rev-vdW-DF2 predicts that the reaction Mo(PF3)* → Mo* + PF3* on Mo/Si-terminated tetragonal MoSi2(110) (remark: this method puts whole depositions too far uphill; a ligand is bound by another atom than usual) has a ΔE_rxn (species adsorbed separately) of 0.06 eV. r2SCAN gives a Ga atom (bonded to 4 O; 3.10 Å from the defect) at interstitial H (charge +1; as a hydroxyl; nearest metals Ga at 2.2 Å, In at 2.6 Å, In at 3.0 Å, Ga at 3.1 Å and In at 3.2 Å) in amorphous In-Ga-O with In:Ga = 3:1 (remark: not checked against measurements; a learned potential made the glass; without the cell's charged background, about 0.2 eV higher per unit of positive charge; with the core hole its sign may differ) a Ga 1s binding energy shift in the initial-state approximation, relative to the Ga mean in the pristine film of -0.04 eV and a change in the atom's initial-state Ga 1s binding energy on introducing the defect of 0.00 eV. harmonic transition-state theory on RPBE//rev-vdW-DF2 gives the reaction Ru(cymene)(chd)* → Ru(cyclo[C(CH(CH3)2)CHCHC(CH2)CHCH])(chd)* + H* on Ru(0001) precovered with 5.7 CO per nm² (1.59 nm² cell, chd: 1,3-cyclohexadiene, cymene: p-cymene) (remark: any barrier to entering the layer is left out; may be too fast, as any rise to the separated fragments isn't counted) a common logarithm of the reaction probability per surface collision from the gas phase at 300 °C, layer blocking not included of -28.0. r2SCAN gives antipolar orthorhombic (Pbca) HfO2 co-doped with 6.25 cat.% Ba and 6.25 cat.% W (stress-free, one quasi-random Hf28Ba2W2O64 cell) (remark: not checked against measurements) an energy relative to the polar orthorhombic Pca2_1 phase of -7.0 meV per formula unit. RPBE predicts that fcc Ir Σ3(111)[1-10] symmetrical tilt grain boundary with W solute (one solute atom per 0.77 nm²) (remark: only its sign in r2SCAN was checked against measurements) has a solute-induced change in the work of separation per solute atom in the Rice-Wang model, lowest-energy site on either fracture surface (negative = embrittling) of -0.25 eV. r²SCAN+rVV10 gives the reaction Si-O + H2 → Si-H + H-O of one molecule with one Si-O bond in bond-switching model of amorphous SiO2 at normal density (at one 1.61 Å bond picked as typical, with the attacked Si bonded to 4 O, and the leaving O to 2 Si at an angle of 146° to the bond, in the product) (remark: the glass is a bond-switching model) a Bader charge on the attacked Si atom of 3.12 e, a q_Bader(leaving O) of -1.44 e, a net Bader charge on the reacting molecule's attacking H of -0.65 e and a net Bader charge on the transferring H of 0.64 e. HSE06 predicts that O_i in a-In-Zn-O (In:Zn = 1:1) (mean over sites) (remark: a learned potential made the glass; not checked against measurements; it may sooner change its charge at most sites; a lower hop is often missed; the sites that gave a value needn't be typical) has a lowest single-hop barrier (charge -2, the spare oxide ion moves on) of 0.75 eV. PBEsol on r²SCAN geometries predicts that one impact of a neutral 35 eV Ar atom on bromine-terminated silicon (100) in the 2×1 reconstruction (one Br at each end of every dimer) (incident along the normal, aimed at a point 0.1 Å from the highest atom, which is Br, on a line that passes 0.10 Å from Br 2.1 Å above the top and 0.70 Å from Si at the top, slab at 0 K, at the moment of the greatest force on the projectile) (remark: not checked against measurements; one trajectory, not a mean) has a potential energy with respect to the substrate at rest and the projectile at infinite separation of 23.51 eV.